DFT results

compound; case; theory; remark; result
clean Ru(0001) surface; "reaction C8H10N* + H2 → PhNMe2 + H* at a full inhibitor layer of N,N-dimethylaniline (bound by PhNMe2 → C8H10N* + ½ H2; 1.9 per nm²), 1.57 nm² cell"; r2SCAN+rVV10; this method missed its lab check on layers' densities and losses; "reaction energy (from the separated reactants to the adsorbed products) -0.85 eV; reaction energy (from the separated reactants to the separated products) 1.66 eV; desorption energy of the gaseous product 2.51 eV"
clean W(110) surface; "tris(cyclopentadienyl)lanthanum adsorbed on a full inhibitor layer of butanethiol (bound by BuSH → C4H9S* + ½ H2; 6.1 per nm²), less one molecule per cell,, 1.48 nm² cell"; transition-state theory on rev-vdW-DF2//r2SCAN+rVV10; "not checked against measurements; the reference layer relaxed to a lower form; with estimated vibrations"; "Arrhenius activation energy of molecular desorption (250 °C) 0.58 eV; log10 of the rate constant of molecular desorption in s⁻¹ (150 °C) 10.6; log10 of the rate constant of molecular desorption in s⁻¹ (250 °C) 11.9; log10 of the rate constant of molecular desorption in s⁻¹ (350 °C) 12.8"
amorphous HfO2 with 6.7 F per nm²; reaction Ru(tmm)(CO)3 → Ru(tmm)(CO)2* + CO (Ru(tmm)(CO)3 = tricarbonyl(trimethylenemethane)ruthenium), 1.19 nm² cell; rev-vdW-DF2//r2SCAN+rVV10; "r2SCAN+rVV10 missed its lab check on barriers; one patch of a glass that a learned potential made; the slab has a lower form"; "activation barrier (from the adsorbed state) 1.70 eV; transition-state energy (relative to the separated reactants) 0.90 eV"
TiN(111), with a full layer of O in the places of the next N, and H on one O in three; "reaction Ru(cymene)(chd) → C16H21Ru* + H* (by C-H scission; Ru(cymene)(chd) = (1,3-cyclohexadiene)(p-cymene)ruthenium), 0.93 nm² cell, gas at 10 Pa"; transition-state theory on optB88-vdW//r2SCAN+rVV10; "r2SCAN+rVV10 missed its lab check on sticking probabilities; crowded by its periodic images; with estimated vibrations"; log10 of the rate constant of the reaction from the adsorbed state in s⁻¹ (250 °C) -14.6
Si(100)-(2×1), with one H on each dimer atom, carrying the product of Mo(MeCp)(CO)2(NO) → Mo(MeCp)(CO)(NO)* + CO; reaction MoH(MeCp)(CO)(NO)* + H2 → MoH2(CO)(NO)* + MeCpH, 1.18 nm² cell, gas at 10 Pa; transition-state theory on r2SCAN+rVV10; "not checked against measurements; other bonds change too"; "Arrhenius activation energy of desorption of the gaseous product (250 °C) 1.74 eV; log10 of the prefactor of desorption of the gaseous product in s⁻¹ (250 °C) 18.1; log10 of the rate constant of desorption of the gaseous product in s⁻¹ (250 °C) 1.4"
clean Ta(110) surface; "reaction Hf(NMe2)4 → HfC6H18N3* + C2H5N* + H* (in which further bonds part too; Hf(NMe2)4 = tetrakis(dimethylamido)hafnium), 1.23 nm² cell"; r2SCAN+rVV10; this method missed its lab check on barriers; "activation barrier (from the adsorbed state) 0.47 eV; transition-state energy (relative to the separated reactants) -3.04 eV"
clean Cu(111) surface; "reaction Al(iBu)3 → C12H26Al* + H* (by C-H scission; Al(iBu)3 = triisobutylaluminium) at a full inhibitor layer of aniline (bound by aniline → C6H6N* + ½ H2; 5.4 per nm²), less one molecule per cell,, 1.48 nm² cell, gas at 10 Pa"; transition-state theory on optB88-vdW//r2SCAN+rVV10; "not checked against measurements; with estimated vibrations"; "Arrhenius activation energy of the reaction from the adsorbed state (250 °C) 1.65 eV; log10 of the rate constant of the reaction from the adsorbed state in s⁻¹ (250 °C) -2.6; log10 of the reverse rate constant in s⁻¹ (250 °C) 7.8; log10 of the reaction probability per collision (250 °C) -13.9"
amorphous MoO3 with an OH density of 4.1 nm⁻², as a model of native Mo oxide; "reaction C6H11* + H2O → C6H12O + H* at a full inhibitor layer of 3-hexyne (bound by hexyne + H* → C6H11*; 2.7 per nm²), 1.46 nm² cell, gas at 10 Pa"; transition-state theory on rev-vdW-DF2//r2SCAN+rVV10; "r2SCAN+rVV10 missed its lab check on layers' densities and losses; a higher saddle may lie on the way; an unconfirmed saddle; one patch of a glass that a learned potential made; with estimated vibrations"; log10 of the rate constant of the reaction from the adsorbed state in s⁻¹ (250 °C) -4.1
amorphous SiO2 with 4.1 OH per nm², carrying the product of O-H* + Mo(MeCp)(CO)2(NO) → O-Mo(CO)2(NO)* + MeCpH; H2 adsorbed, 1.45 nm² cell; transition-state theory on HSE06-D3(BJ)//r2SCAN+rVV10; "not checked against measurements; one patch of a glass that a learned potential made; the slab has a lower form"; "Arrhenius activation energy of molecular desorption (250 °C) 0.21 eV; log10 of the rate constant of molecular desorption in s⁻¹ (150 °C) 12.4; log10 of the rate constant of molecular desorption in s⁻¹ (250 °C) 12.9"
a-Si3N4 with 4.3 NH2/nm² and 4.3 NH/nm²; "reaction N-H* + Hf(NMe2)4 → N-Hf(NMe2)3* + HNMe2 (Hf(NMe2)4 = tetrakis(dimethylamido)hafnium) at a full inhibitor layer of benzoic acid (bound by PhCOOH + NH2* → C7H5O2* + NH3; 4.3 per nm²), less one molecule per cell,, 1.16 nm² cell"; HSE06-D3(BJ)//r2SCAN+rVV10; "not checked against measurements; a higher saddle may lie on the way; its edge-sharing tetrahedra may be unusually reactive; one patch of a glass that a learned potential made; the slab has a lower form"; "transition-state energy (relative to the separated reactants) 3.22 eV; activation barrier (from the adsorbed state) 4.04 eV; shift of the transition-state energy by the inhibitor (inhibited less uninhibited surface, each at its best site) 4.15 eV"
clean Co(0001) surface; "reaction Mo(NtBu)2(NMe2)2 → C12H29MoN4* + H* (by C-H scission; Mo(NtBu)2(NMe2)2 = bis(tert-butylimido)bis(dimethylamido)molybdenum), 1.47 nm² cell"; r2SCAN+rVV10; -; "C-H distance at the transition state (a bond that the reaction breaks) 1.57 Å; lower bound on the transition state's imaginary frequency 1017 cm-1"
clean NiSi(010) facet (space group No. 62 in the Pnma setting, shortest lattice vector b); "reaction Ru(dmbd)(CO)3 → C9H9O3Ru* + H* (by C-H scission; Ru(dmbd)(CO)3 = tricarbonyl(2,3-dimethylbutadiene)ruthenium), 1.13 nm² cell, gas at 10 Pa"; transition-state theory on rev-vdW-DF2//r2SCAN+rVV10; "this method missed its lab check on sticking probabilities; a lower path may exist; a lower, reacted state exists; the slab has a lower form"; "log10 of the reverse rate constant in s⁻¹ (250 °C) 3.9; log10 of the reaction probability per collision (250 °C) -1.7"
wurtzite CoO(0001) with 5.7 bridging OH per nm² (a model of native cobalt oxide); "reaction MoCl5 → MoCl4* + Cl* at a full inhibitor layer of 3-hexyne (bound by hexyne + H* → C6H11*; 2.8 per nm²), less one molecule per cell,, 1.40 nm² cell"; HSE06-D3(BJ)//r2SCAN+rVV10; not checked against measurements; "transition-state energy (relative to the separated reactants) -3.13 eV; activation barrier (from the adsorbed state) -0.62 eV; shift of the transition-state energy by the inhibitor (inhibited less uninhibited surface, each at its best site) 1.10 eV"
clean Pt(111) surface; reaction HfCp(NMe2)3 → Hf(C5H5)(NMe2)2* + NMe2* (HfCp(NMe2)3 = (cyclopentadienyl)tris(dimethylamido)hafnium), 1.07 nm² cell, gas at 10 Pa; transition-state theory on optB88-vdW//r2SCAN+rVV10; "r2SCAN+rVV10 missed its lab check on sticking probabilities; crowded by its periodic images; its electronic state is in doubt; other bonds change too; the saddle covers only part of the step; the saddle may be that of another motion"; log10 of the rate constant of the reaction from the adsorbed state in s⁻¹ (250 °C) 10.0